Computed values

crystal & case & method & remark & binding energy (positive if bound) relative to 2 separate atoms of interstitial F 5.5 Å into the SnO (Fermi level at the VBM of SnO) [eV] & binding energy (positive if bound) relative to 2 separate atoms of interstitial F 5.5 Å into the SnO (Fermi level at mid-gap of SnO) [eV] & binding energy (positive if bound) relative to 2 separate atoms of interstitial F 5.5 Å into the SnO (Fermi level at the CBM of SnO) [eV] \\
\hline
O vacancy with added 2 F near the interface of amorphous Al2O3 on SnO(001) & 2.7 Å into the SnO from interface 1 & r²SCAN+rVV10 & one site in one model; includes a wider rearrangement of the stack; a lower state of another sort isn't counted; its depth differs with its charge; not checked against measurements & 2.26 & 2.26 & 2.26 \\